First-principles data

a short-circuited V(001)/PbTiO3(001)/V(001) capacitor with a tetragonal P4mm film (16 cation planes thick, ending in TiO2 below and PbO above, bcc V strained to fit the film, abrupt single-domain model, polarized toward the top interface) was studied in PBEsol on r2SCAN+rVV10 geometries (remark: not checked against measurements; the electrode is strained by up to 7.9%; carriers spilled into the film in r2SCAN+rVV10, so barriers and fields reflect a pinned band edge, not the interface), where its E⊥ in the film (normal to the film plane, negative if opposing P) equals 0.3 MV/cm.
a wurtzite Al0.67Sc0.33N(0001) film sandwiched between two Al(111) electrodes under short-circuit boundary conditions (8 cation planes thick, ordered alloy with zigzag chains of the rarer cation, fcc Al strained to fit the film, abrupt single-domain model, with 1/3 F added for each outermost cation at its top interface, polarized away from the top interface) was studied in TASK on r2SCAN+rVV10 geometries (remark: not checked against measurements; an electrode reconstructed), where its E⊥ in the film (normal to the film plane, negative if opposing P) equals -4.3 MV/cm.
the short-circuited Ru(0001)/Pca2_1-HfO2(111)/Ru(0001) heterostructure (6 cation planes thick, hcp Ru strained to fit the film, abrupt single-domain model, polarization counted from cubic fluorite) was studied in LDA on r2SCAN+rVV10 geometries (remark: not checked against measurements), where its E⊥ in the film (normal to the film plane, negative if opposing P) equals 1.2 MV/cm.
Within RPBE on r2SCAN+rVV10 geometries, a short-circuited TiN(001)/BaTiO3(001)/TiN(001) heterostructure with BaTiO3 in the tetragonal P4mm phase (16 cation planes thick, ending in TiO2 below and BaO above, rock-salt TiN strained to fit the film, abrupt single-domain model, polarized toward the top interface) (remark: not checked against measurements; the electrode is strained by up to 6.1%; carriers spilled into the film in r2SCAN+rVV10, so barriers and fields reflect a pinned band edge, not the interface) is found to have an E⊥ in the film (normal to the film plane, negative if opposing P) of -0.6 MV/cm.
a wurtzite ZnO(0001) film sandwiched between two Al(111) electrodes under short-circuit boundary conditions (8 cation planes thick, fcc Al strained to fit the film, single domain) was studied in PBEsol on r2SCAN+rVV10 geometries (remark: not checked against measurements; an electrode reconstructed; an interface reacted; sensitive to the k-mesh; carriers spilled into the film in r2SCAN+rVV10, so barriers and fields reflect a pinned band edge, not the interface), where its E⊥ in the film (normal to the film plane, negative if opposing P) equals 0.1 MV/cm.
Within PBEsol on r2SCAN+rVV10 geometries, a metal–ferroelectric–metal stack (P4mm PbTiO3 (001) film, RhAl (001) electrodes with Rh termination, short-circuited) (17 cation planes thick, ending in TiO2, CsCl-type RhAl strained to fit the film, abrupt single-domain model) (remark: not checked against measurements; the electrode is strained by up to 7.8%; carriers spilled into the film in r2SCAN+rVV10, so barriers and fields reflect a pinned band edge, not the interface) is found to have an E⊥ in the film (normal to the film plane, negative if opposing P) of -2.9 MV/cm.
Within TASK on r2SCAN+rVV10 geometries, a short-circuited TaC(111)/ZrO2(001)/TaC(111) capacitor with a polar Pca2_1 film and C-terminated electrodes (8 cation planes thick, rock-salt TaC strained to fit the film, abrupt single-domain model, polarization counted from cubic fluorite) (remark: not checked against measurements; an electrode reconstructed) is found to have an E⊥ in the film (normal to the film plane, negative if opposing P) of 0.2 MV/cm.
a short-circuited Al(001)/BaTiO3(001)/Al(001) capacitor with a tetragonal P4mm film (17 cation planes thick, ending in BaO, fcc Al strained to fit the film, abrupt single-domain model) was studied in r2SCAN+rVV10 (remark: not checked against measurements; an electrode reconstructed; sensitive to spin; carriers spilled into the film in r2SCAN+rVV10, so barriers and fields reflect a pinned band edge, not the interface; rough, as the potential in the film isn't linear), where its E⊥ in the film (normal to the film plane, negative if opposing P) equals 0.0 MV/cm.
the short-circuited W(110)/Pca2_1-Hf0.5Zr0.5O2(001)/W(110) heterostructure (8 cation planes thick, ordered alloy, bcc W strained to fit the film, abrupt single-domain model, polarization counted from cubic fluorite, with 1/2 O added and 1/2 H added for each outermost cation at its top interface, polarized away from the top interface) was studied in PBEsol on r2SCAN+rVV10 geometries (remark: not checked against measurements), where its E⊥ in the film (normal to the film plane, negative if opposing P) equals 1.1 MV/cm.
the short-circuited V(110)/Pca2_1-HfO2(001)/V(110) heterostructure (8 cation planes thick, bcc V strained to fit the film, abrupt single-domain model, polarization counted from cubic fluorite) was studied in r2SCAN+rVV10 (remark: not checked against measurements), where its E⊥ in the film (normal to the film plane, negative if opposing P) equals -2.1 MV/cm.
the CoSi2/Al0.75Sc0.25N/CoSi2 stack in short circuit ((0001)-oriented wurtzite film, Si-terminated (111) electrodes) (8 cation planes thick, ordered alloy with zigzag chains of the rarer cation, fluorite-type CoSi2 strained to fit the film, abrupt single-domain model) was studied in r2SCAN+rVV10 (remark: not checked against measurements; an electrode reconstructed), where its E⊥ in the film (normal to the film plane, negative if opposing P) equals 2.7 MV/cm.
the short-circuited Pt(110)/Pca2_1-Hf0.5Zr0.5O2(001)/Pt(110) heterostructure (8 cation planes thick, ordered alloy, fcc Pt strained to fit the film, abrupt single-domain model, polarization counted from cubic fluorite) was studied in LDA on r2SCAN+rVV10 geometries (remark: not checked against measurements; the electrode is strained by up to 5.7%; an electrode reconstructed), where its E⊥ in the film (normal to the film plane, negative if opposing P) equals 2.6 MV/cm.
a metal–ferroelectric–metal stack (P4mm KNbO3 (001) film, RuAl (001) electrodes with Ru termination, short-circuited) (17 cation planes thick, ending in NbO2, CsCl-type RuAl strained to fit the film, abrupt single-domain model) was studied in r2SCAN+rVV10 (remark: not checked against measurements; the electrode is strained by up to 5.8%; sensitive to the k-mesh; carriers spilled into the film in r2SCAN+rVV10, so barriers and fields reflect a pinned band edge, not the interface), where its E⊥ in the film (normal to the film plane, negative if opposing P) equals -2.8 MV/cm.
Within r2SCAN+rVV10, a shorted SrRuO3(001)/PbTiO3(001)/SrRuO3(001) MFM stack (tetragonal P4mm ferroelectric, RuO2 electrode termination) (25 cation planes thick, ending in PbO, cubic perovskite SrRuO3 strained to fit the film, abrupt single-domain model) (remark: not checked against measurements; carriers spilled into the film in r2SCAN+rVV10, so barriers and fields reflect a pinned band edge, not the interface) is found to have an E⊥ in the film (normal to the film plane, negative if opposing P) of -2.8 MV/cm.
the short-circuited Mo(110)/Pca2_1-Hf0.5Zr0.5O2(001)/Mo(110) heterostructure (8 cation planes thick, ordered alloy, bcc Mo strained to fit the film, abrupt single-domain model, polarization counted from cubic fluorite, with W in place of all the outermost cations and 1 O added for each outermost cation at its top interface, polarized toward the top interface) was studied in LDA on r2SCAN+rVV10 geometries (remark: not checked against measurements), where its E⊥ in the film (normal to the film plane, negative if opposing P) equals -1.4 MV/cm.
a metal–ferroelectric–metal stack (P4mm KNbO3 (001) film, IrAl (001) electrodes with Ir termination, short-circuited) (17 cation planes thick, ending in KO, CsCl-type IrAl strained to fit the film, abrupt single-domain model) was studied in RPBE on r2SCAN+rVV10 geometries (remark: not checked against measurements; the electrode is strained by up to 6.1%; sensitive to the k-mesh; carriers spilled into the film in r2SCAN+rVV10, so barriers and fields reflect a pinned band edge, not the interface), where its E⊥ in the film (normal to the film plane, negative if opposing P) equals -2.3 MV/cm.
Within PBEsol on r2SCAN+rVV10 geometries, a (001) slab of HfO2 in the polar orthorhombic Pca2_1 phase between the VO2 faces of shorted SrVO3(001) electrodes (8 cation planes thick, cubic perovskite SrVO3 strained to fit the film, abrupt single-domain model, polarization counted from cubic fluorite) (remark: not checked against measurements; the electrode is strained by up to 7.2%; an electrode reconstructed; sensitive to spin) is found to have an E⊥ in the film (normal to the film plane, negative if opposing P) of 3.3 MV/cm.
a metal–ferroelectric–metal stack (P4mm BaTiO3 (001) film, IrAl (001) electrodes with Ir termination, short-circuited) (16 cation planes thick, ending in TiO2 below and BaO above, CsCl-type IrAl strained to fit the film, abrupt single-domain model, polarized toward the top interface) was studied in LDA on r2SCAN+rVV10 geometries (remark: not checked against measurements; the electrode is strained by up to 6.2%; a band edge may be pinned at the Fermi level), where its E⊥ in the film (normal to the film plane, negative if opposing P) equals 1.0 MV/cm.
Within RPBE on r2SCAN+rVV10 geometries, a shorted capacitor of polar (Pca21) HfO2 (001) between Ta-ended TaC(111) electrodes (8 cation planes thick, rock-salt TaC strained to fit the film, abrupt single-domain model, polarization counted from cubic fluorite) (remark: not checked against measurements) is found to have an E⊥ in the film (normal to the film plane, negative if opposing P) of 3.4 MV/cm.
Within LDA on r2SCAN+rVV10 geometries, a shorted capacitor of wurtzite Al0.75Y0.25N (0001) between Si-ended CoSi2(111) electrodes (8 cation planes thick, ordered alloy with zigzag chains of the rarer cation, fluorite-type CoSi2 strained to fit the film, abrupt single-domain model) (remark: not checked against measurements; an electrode reconstructed) is found to have an E⊥ in the film (normal to the film plane, negative if opposing P) of 2.7 MV/cm.
Within PBEsol on r2SCAN+rVV10 geometries, a shorted capacitor of polar (Pca21) HfO2 (001) between W(110) electrodes (6 cation planes thick, bcc W strained to fit the film, abrupt single-domain model, polarization counted from cubic fluorite) (remark: not checked against measurements; the film is so thin that its interfaces distort its middle) is found to have an E⊥ in the film (normal to the film plane, negative if opposing P) of 1.9 MV/cm.
a shorted TaN/Hf0.5Zr0.5O2/TaN ferroelectric capacitor (Pca21 film, all layers (001)-oriented) (8 cation planes thick, ordered alloy, rock-salt TaN strained to fit the film, abrupt single-domain model, polarization counted from cubic fluorite) was studied in r2SCAN+rVV10 (remark: not checked against measurements; the electrode is strained by up to 6.9%), where its E⊥ in the film (normal to the film plane, negative if opposing P) equals -2.0 MV/cm.
Within r2SCAN+rVV10, the Ru(0001)/w-Al0.67Sc0.33N(0001)/Ru(0001) junction in short circuit (8 cation planes thick, ordered alloy with zigzag chains of the rarer cation, hcp Ru strained to fit the film, abrupt single-domain model) (remark: not checked against measurements) is found to have an E⊥ in the film (normal to the film plane, negative if opposing P) of 1.7 MV/cm.
Within LDA on r2SCAN+rVV10 geometries, a shorted capacitor of wurtzite Al0.75Y0.25N (0001) between Cu(111) electrodes (8 cation planes thick, ordered alloy with zigzag chains of the rarer cation, fcc Cu strained to fit the film, abrupt single-domain model) (remark: not checked against measurements) is found to have an E⊥ in the film (normal to the film plane, negative if opposing P) of 0.3 MV/cm.
Within LDA on r2SCAN+rVV10 geometries, the short-circuited Ru(0001)/Pca2_1-Hf0.5Zr0.5O2(111)/Ru(0001) heterostructure (6 cation planes thick, ordered alloy, hcp Ru strained to fit the film, abrupt single-domain model, polarization counted from cubic fluorite, with Ta in place of all the outermost cations and 1/2 O added for each outermost cation at its top interface, polarized toward the top interface) (remark: not checked against measurements; the film became distorted at an interface) is found to have an E⊥ in the film (normal to the film plane, negative if opposing P) of -2.2 MV/cm.
a short-circuited Pt(001)/PbTiO3(001)/Pt(001) capacitor with a tetragonal P4mm film (17 cation planes thick, ending in PbO, at -3% biaxial strain, fcc Pt strained to fit the film, abrupt single-domain model) was studied in PBEsol on r2SCAN+rVV10 geometries (remark: not checked against measurements; a band edge may be pinned at the Fermi level), where its E⊥ in the film (normal to the film plane, negative if opposing P) equals -2.0 MV/cm.
a shorted capacitor of polar (Pca21) Hf0.5Zr0.5O2 (001) between Nb(110) electrodes (8 cation planes thick, ordered alloy, bcc Nb strained to fit the film, abrupt single-domain model, polarization counted from cubic fluorite) was studied in r2SCAN+rVV10 (remark: not checked against measurements), where its E⊥ in the film (normal to the film plane, negative if opposing P) equals -1.3 MV/cm.
a (001) slab of Hf0.5Zr0.5O2 in the polar orthorhombic Pca2_1 phase between the NiO2 faces of shorted LaNiO3(001) electrodes (8 cation planes thick, ordered alloy, cubic perovskite LaNiO3 strained to fit the film, abrupt single-domain model, polarization counted from cubic fluorite) was studied in LDA on r2SCAN+rVV10 geometries (remark: not checked against measurements; the electrode is strained by up to 6.2%; an electrode reconstructed; a band edge is near the Fermi level in r2SCAN+rVV10, so carriers may spill into the film), where its E⊥ in the film (normal to the film plane, negative if opposing P) equals -1.2 MV/cm.
WZ Al0.67Sc0.33N(0001) between B-terminated ZrB2(0001) plates with no voltage across them (8 cation planes thick, ordered alloy with zigzag chains of the rarer cation, AlB2-type ZrB2 strained to fit the film, abrupt single-domain model) was studied in self-consistent HSE06 on r2SCAN+rVV10 geometries (remark: not checked against measurements; a hybrid is unreliable in the metal), where its E⊥ in the film (normal to the film plane, negative if opposing P) equals 6.4 MV/cm.
Within TASK on r2SCAN+rVV10 geometries, a shorted capacitor of wurtzite Al0.67Sc0.33N (0001) between Ti-ended TiN(111) electrodes (8 cation planes thick, ordered alloy with zigzag chains of the rarer cation, rock-salt TiN strained to fit the film, abrupt single-domain model) (remark: not checked against measurements; the electrode is strained by up to 5.6%) is found to have an E⊥ in the film (normal to the film plane, negative if opposing P) of 6.4 MV/cm.
the short-circuited Al(111)/Pca2_1-Hf0.5Zr0.5O2(001)/Al(111) heterostructure (8 cation planes thick, ordered alloy, fcc Al strained to fit the film, abrupt single-domain model, polarization counted from cubic fluorite) was studied in PBEsol in Quantum ESPRESSO on r2SCAN+rVV10 geometries (remark: not checked against measurements; the electrode is strained by up to 6.9%), where its E⊥ in the film (normal to the film plane, negative if opposing P) equals 0.1 MV/cm.
FE HfO2(001) (Pca2_1) between Si-terminated MoSi2(001) plates with no voltage across them (8 cation planes thick, tetragonal MoSi2 strained to fit the film, abrupt single-domain model, polarization counted from cubic fluorite) was studied in TASK on r2SCAN+rVV10 geometries (remark: not checked against measurements), where its E⊥ in the film (normal to the film plane, negative if opposing P) equals 4.5 MV/cm.